crystal, system, method, remark, result
gaseous ZnF, name: zinc monofluoride, ωB97M-V//ωB97X-D3(BJ), -, positive-ion energy change on relaxing from the neutral's geometry -0.10 eV; anion relaxation energy (E_relaxed − E_neutral geometry) -0.11 eV
gaseous ZnI, name: zinc monoiodide, ωB97M-V//ωB97X-D3(BJ), -, positive-ion energy change on relaxing from the neutral's geometry -0.08 eV; anion relaxation energy (E_relaxed − E_neutral geometry) -0.36 eV
gaseous VCl3(SH), name: trichloro(sulfanyl)vanadium, ωB97M-V//ωB97X-D3(BJ), -, positive-ion energy change on relaxing from the neutral's geometry -0.22 eV; anion relaxation energy (E_relaxed − E_neutral geometry) -0.51 eV
gaseous ZnMe, name: methylzinc, ωB97M-V//ωB97X-D3(BJ), -, positive-ion energy change on relaxing from the neutral's geometry -0.09 eV; anion relaxation energy (E_relaxed − E_neutral geometry) -0.03 eV
gaseous GaBr, name: gallium monobromide, ωB97M-V//ωB97X-D3(BJ), -, positive-ion energy change on relaxing from the neutral's geometry -0.03 eV; anion relaxation energy (E_relaxed − E_neutral geometry) -0.14 eV
gaseous La(OMe)3, name: trimethoxolanthanum, ωB97M-V//ωB97X-D3(BJ), -, positive-ion energy change on relaxing from the neutral's geometry -0.94 eV; anion relaxation energy (E_relaxed − E_neutral geometry) -0.04 eV
gaseous Co(CO)(NO), name: carbonyl(nitrosyl)cobalt, ωB97M-V//ωB97X-D3(BJ), "spin-contaminated; not a one-electron transition, so may not be a spectrum's first strong band", positive-ion energy change on relaxing from the neutral's geometry -0.32 eV
gaseous InMe(NH3), name: ammine(methyl)indium, ωB97M-V//ωB97X-D3(BJ), -, positive-ion energy change on relaxing from the neutral's geometry -0.30 eV
gaseous pyrazine, -, ωB97M-V//ωB97X-D3(BJ), -, positive-ion energy change on relaxing from the neutral's geometry -0.42 eV
gaseous B(vinyl)Cl2, name: dichloro(vinyl)borane, ωB97M-V//ωB97X-D3(BJ), -, positive-ion energy change on relaxing from the neutral's geometry -0.54 eV; anion relaxation energy (E_relaxed − E_neutral geometry) -0.26 eV
gaseous RhCp(PMe3), name: (cyclopentadienyl)(trimethylphosphine)rhodium, ωB97M-V//ωB97X-D3(BJ), a ground state's spin is unsure, positive-ion energy change on relaxing from the neutral's geometry -0.35 eV; anion relaxation energy (E_relaxed − E_neutral geometry) -0.25 eV
gaseous SnMe3(Me-amd), "name: (N,N'-dimethylacetamidinato)trimethyltin", ωB97M-V//ωB97X-D3(BJ), -, positive-ion energy change on relaxing from the neutral's geometry -0.35 eV
gaseous Mo(C6H6)(CO)3, name: (benzene)tricarbonylmolybdenum, ωB97M-V//ωB97X-D3(BJ), -, positive-ion energy change on relaxing from the neutral's geometry -0.39 eV
gaseous GaF2Br, name: bromodifluorogallium, ωB97M-V//ωB97X-D3(BJ), -, positive-ion energy change on relaxing from the neutral's geometry -0.52 eV; anion relaxation energy (E_relaxed − E_neutral geometry) -1.26 eV
gaseous Rh(Me-amd)(CO), "name: carbonyl(N,N'-dimethylacetamidinato)rhodium", ωB97M-V//ωB97X-D3(BJ), -, positive-ion energy change on relaxing from the neutral's geometry -0.35 eV; anion relaxation energy (E_relaxed − E_neutral geometry) -0.46 eV
gaseous InMe2(dmp), name: (3-dimethylaminopropyl)dimethylindium (DADI), ωB97M-V//ωB97X-D3(BJ), -, positive-ion energy change on relaxing from the neutral's geometry -1.04 eV
gaseous Ir(MeCp)(C2H4), name: (ethylene)(methylcyclopentadienyl)iridium, ωB97M-V//ωB97X-D3(BJ), -, positive-ion energy change on relaxing from the neutral's geometry -0.38 eV; anion relaxation energy (E_relaxed − E_neutral geometry) -0.26 eV
gaseous BeF, name: beryllium monofluoride, ωB97M-V//ωB97X-D3(BJ), -, positive-ion energy change on relaxing from the neutral's geometry -0.06 eV; anion relaxation energy (E_relaxed − E_neutral geometry) -0.02 eV
gaseous ScH, name: scandium monohydride, ωB97M-V//ωB97X-D3(BJ), "a ground state's spin is unsure; spin-contaminated; not a one-electron transition, so may not be a spectrum's first strong band", positive-ion energy change on relaxing from the neutral's geometry 0.00 eV
gaseous YCl2(OEt), name: dichloro(ethoxo)yttrium, ωB97M-V//ωB97X-D3(BJ), -, positive-ion energy change on relaxing from the neutral's geometry -0.76 eV; anion relaxation energy (E_relaxed − E_neutral geometry) -0.15 eV
gaseous IrMe(CO), name: carbonyl(methyl)iridium, ωB97M-V//ωB97X-D3(BJ), -, positive-ion energy change on relaxing from the neutral's geometry -0.11 eV; anion relaxation energy (E_relaxed − E_neutral geometry) -1.29 eV
gaseous SiBrI2, name: bromodiiodosilyl radical, ωB97M-V//ωB97X-D3(BJ), -, positive-ion energy change on relaxing from the neutral's geometry -0.95 eV; anion relaxation energy (E_relaxed − E_neutral geometry) -0.93 eV
gaseous TaCl5(PMe3), name: pentachloro(trimethylphosphine)tantalum, ωB97M-V//ωB97X-D3(BJ), -, positive-ion energy change on relaxing from the neutral's geometry -0.79 eV; anion relaxation energy (E_relaxed − E_neutral geometry) -0.36 eV
gaseous HfMe, name: methylhafnium, ωB97M-V//ωB97X-D3(BJ), spin-contaminated, positive-ion energy change on relaxing from the neutral's geometry -0.08 eV
gaseous Mo(PF3)3, name: tris(trifluorophosphine)molybdenum, ωB97M-V//ωB97X-D3(BJ), -, positive-ion energy change on relaxing from the neutral's geometry -0.78 eV; anion relaxation energy (E_relaxed − E_neutral geometry) -0.21 eV
gaseous In(OAc), name: (acetato)indium, ωB97M-V//ωB97X-D3(BJ), -, positive-ion energy change on relaxing from the neutral's geometry -0.20 eV; anion relaxation energy (E_relaxed − E_neutral geometry) -0.05 eV
gaseous CF3CH=CHF, "name: (E)-1,3,3,3-tetrafluoropropene", ωB97M-V//ωB97X-D3(BJ), -, positive-ion energy change on relaxing from the neutral's geometry -0.42 eV
gaseous PH2(OMe), name: methoxyphosphine, ωB97M-V//ωB97X-D3(BJ), -, positive-ion energy change on relaxing from the neutral's geometry -1.12 eV
gaseous MoCl3(OMe), name: trichloro(methoxo)molybdenum, ωB97M-V//ωB97X-D3(BJ), -, positive-ion energy change on relaxing from the neutral's geometry -0.40 eV; anion relaxation energy (E_relaxed − E_neutral geometry) -0.98 eV
gaseous ZnF(OH), name: fluoro(hydroxo)zinc, ωB97M-V//ωB97X-D3(BJ), -, positive-ion energy change on relaxing from the neutral's geometry -0.24 eV; anion relaxation energy (E_relaxed − E_neutral geometry) -0.49 eV
gaseous AlMe(OMe)2, name: dimethoxo(methyl)aluminium, ωB97M-V//ωB97X-D3(BJ), -, positive-ion energy change on relaxing from the neutral's geometry -0.57 eV
gaseous Co(OMe), name: methoxocobalt, ωB97M-V//ωB97X-D3(BJ), "a ground state's spin is unsure; spin-contaminated; not a one-electron transition, so may not be a spectrum's first strong band", positive-ion energy change on relaxing from the neutral's geometry -0.12 eV